{"compound": "BaCa₃Zn₂N₂As₂", "space_group": "Pm, #6", "method": "HSE06", "mean Ba-site bond distance (CN = 2) [Å]": 2.732}
{"compound": "V2CrRh5", "space_group": "Imm2", "method": "PET-OMat-S (machine-learned potential)", "bulk modulus [GPa]": 209}